| Formula | Symmetry | System | Functional | Calculated band gap [eV] |
|---|---|---|---|---|
| SiHBr3 | P63 | at 8 GPa | HSE06+D3 | 5.12 |
| MgInSnSb | P4mm | +1.5% uniaxial strain along [001], other dimensions held | DFT-LDA | 0.00 |